Computed values

Compound  Symmetry  System  Functional  Sb isomer shift relative to InSb [mm/s]  Sb quadrupole coupling constant [mm/s]  V$_{zz}$ at the Sb nucleus [×10²¹ V/m²]  η$_{Q}$(Sb)
NaTl3Sb2Te6  C2/m  121Sb Mössbauer spectrum  r2SCAN+rVV10  -5.65  -0.65  1.48  0.87
MnV$_{2}$SbO$_{8}$  No. 65  antimony-121 Mössbauer spectra  r²SCAN  8.14  3.56  -8.13  0.44
Ti$_{8}$ZnSb$_{2}$  No. 12  antimony-121 Mössbauer spectra  r²SCAN  1.92  -2.68  6.11  0.27
La$_{4}$SbP$_{2}$O  No. 63  antimony-121 Mössbauer spectra  r2SCAN+rVV10  1.22  -5.99  13.7  0.24
Zr$_{2}$Sb  No. 12  antimony-121 Mössbauer spectra  r²SCAN  2.40  1.09  -2.49  0.05
MnNi9Sb2  P4/mmm  121Sb Mössbauer spectrum  r²SCAN  2.95  -1.10  2.50  0.00
Rb$_{4}$SbBr  No. 15  antimony-121 Mössbauer spectra  r2SCAN+rVV10  0.63  -2.53  5.78  0.28
La2CoZnSb  P4/mmm  121Sb Mössbauer spectrum  r2SCAN+rVV10  0.94  -0.58  1.31  0.00
Fr2Sr2BiSb  P4mm  121Sb Mössbauer spectrum  r2SCAN+rVV10  1.12  -1.60  3.66  0.00
NpSbSe$_{4}$  No. 12  antimony-121 Mössbauer spectra  r2SCAN+rVV10  -4.08  -1.58  3.61  0.77
Sr$_{2}$Pd$_{6}$Sb  No. 12  antimony-121 Mössbauer spectra  r²SCAN  1.93  3.52  -8.02  0.70
K$_{3}$NpSb$_{2}$Te$_{6}$  No. 12  antimony-121 Mössbauer spectra  r2SCAN+rVV10  -7.26  0.95  -2.18  0.04